crystal, symmetry, case, theory, remark, result
LaIr2GeP, P4/nmm, -, r2SCAN meta-GGA, -, density of electronic states g(E) within roughly 0.2 eV on either side of the Fermi level 0.425 states/eV per atom
CoPd3Ni4, I4/mmm, "(100) surface, 3.7 Å film", HISS, "doubtful: the cells may be in different spin or electronic states, so their differences needn't come from the stated change", density of electronic states g(E) within roughly 0.2 eV on either side of the Fermi level 0.215 states/eV per atom; electron spin polarization in an energy window around E_F 6.01 %; maximum spin magnetic moment on a single atom 1.923 Bohr magnetons
Ag₇In₃, C2/m, "(100) surface, film 21.9 angstroms in thickness", r²SCAN+D3(BJ)-ATM, -, density of electronic states g(E) within roughly 0.2 eV on either side of the Fermi level 0.291 states/eV per atom
ordered Ga₀.₅Al₀.₅As₀.₅Sb₀.₅, Cm, "(010) surface, film 8.0 angstroms in thickness", r2SCAN meta-GGA, -, density of electronic states g(E) within roughly 0.2 eV on either side of the Fermi level 0.451 states/eV per atom
IrNiY₂, P2₁/m, -, r²SCAN+rVV10, -, density of electronic states g(E) within roughly 0.2 eV on either side of the Fermi level 0.545 states/eV per atom
SnGe2, I41/amd, -, r²SCAN+D3(BJ)+SOC, -, density of electronic states g(E) within roughly 0.2 eV on either side of the Fermi level 0.044 states/eV per atom
AsGaMg, C2, "(001) surface, film 15.0 angstroms in thickness", rVV10, doubtful: the cell's symmetry or starting geometry may have kept it from a lower structure, density of electronic states g(E) within roughly 0.2 eV on either side of the Fermi level 0.040 states/eV per atom
AgBiSn, I4mm, "(100) surface, film 8.4 angstroms in thickness", r2SCAN meta-GGA, doubtful, density of electronic states g(E) within roughly 0.2 eV on either side of the Fermi level 0.434 states/eV per atom
ordered Ta₀.₅Nb₀.₅C, P4/nmm, "(100) surface, film 6.3 angstroms in thickness", r2SCAN meta-GGA, -, density of electronic states g(E) within roughly 0.2 eV on either side of the Fermi level 0.412 states/eV per atom
γ′-trinickel aluminide, Pm-3m, "(311) surface, film 5.3 angstroms in thickness", r2SCAN meta-GGA, -, density of electronic states g(E) within roughly 0.2 eV on either side of the Fermi level 0.793 states/eV per atom; electron spin polarization in an energy window around E_F -56.19 %; maximum spin magnetic moment on a single atom 0.595 Bohr magnetons
AgBa₄In, P4/mmm, -, DFT (PBEsol), -, density of electronic states g(E) within roughly 0.2 eV on either side of the Fermi level 1.128 states/eV per atom; G_H 9.47 GPa; E_VRH 23.68 GPa; elastic modulus C11 31.48 GPa; elastic modulus C12 8.65 GPa; elastic modulus C13 10.81 GPa
Al₆Co₂Ni₃Pt, P2/m, "(100) surface, film 12.2 angstroms in thickness", AM05, -, density of electronic states g(E) within roughly 0.2 eV on either side of the Fermi level 0.574 states/eV per atom; maximum spin magnetic moment on a single atom 0.002 Bohr magnetons
Co2NiAl, I-4m2, -, r2SCAN meta-GGA, -, density of electronic states g(E) within roughly 0.2 eV on either side of the Fermi level 0.661 states/eV per atom; average v_F 2.971 10⁵ m/s; electron spin polarization in an energy window around E_F -56.22 %; maximum spin magnetic moment on a single atom 1.839 Bohr magnetons
Fe₂Ni₇, P-31m, "(0001) surface, film 6.0 angstroms in thickness", r2SCAN meta-GGA, -, density of electronic states g(E) within roughly 0.2 eV on either side of the Fermi level 0.948 states/eV per atom; electron spin polarization in an energy window around E_F -70.88 %; maximum spin magnetic moment on a single atom 3.040 Bohr magnetons
Sc₃SeSi, P2₁/m, -, r2SCAN meta-GGA, -, density of electronic states g(E) within roughly 0.2 eV on either side of the Fermi level 0.910 states/eV per atom
LiTl, Pm-3m, "(110) surface, film 16.9 angstroms in thickness", HISS, -, density of electronic states g(E) within roughly 0.2 eV on either side of the Fermi level 0.288 states/eV per atom
PdTe₂Zr₆, P-62m, "(10-10) surface, film 13.3 angstroms in thickness", r²SCAN+SOC, -, density of electronic states g(E) within roughly 0.2 eV on either side of the Fermi level 0.985 states/eV per atom
CaAuZn2, -, "(010) film, about 10 Å thick (on the ordered crystal's own axes), with Mg for the outermost Ca", WC, doubtful, density of electronic states g(E) within roughly 0.2 eV on either side of the Fermi level 0.467 states/eV per atom
Zr2RuZn, P4/mmm, "(110) surface, 11.5 Å film", HISS, -, density of electronic states g(E) within roughly 0.2 eV on either side of the Fermi level 0.392 states/eV per atom
ZrPdNiSn, F-43m, -, DFT (PBEsol), -, density of electronic states g(E) within roughly 0.2 eV on either side of the Fermi level 0.518 states/eV per atom; average v_F 4.089 10⁵ m/s; G_H 30.59 GPa; E_VRH 86.34 GPa; elastic modulus C11 174.5 GPa; elastic modulus C12 156.0 GPa
Mn₂Ti₇, C2/m, "(110) surface, film 11.5 angstroms in thickness", DFT (PBEsol), -, density of electronic states g(E) within roughly 0.2 eV on either side of the Fermi level 1.140 states/eV per atom
PtInF6, C2/m, "sheet, 2 layers", HSE06+D3(BJ), "doubtful: the average over energy may be far from the value at the Fermi level itself, and can even change the other way", density of electronic states g(E) within roughly 0.2 eV on either side of the Fermi level 0.541 states/eV per atom
SrInP, P4/nmm, -, HSE12, -, density of electronic states g(E) within roughly 0.2 eV on either side of the Fermi level 0.148 states/eV per atom
Hf₂InNi₄Zn, P-3m1, "(10-10) surface, film 10.8 angstroms in thickness", optPBE-vdW, -, density of electronic states g(E) within roughly 0.2 eV on either side of the Fermi level 0.574 states/eV per atom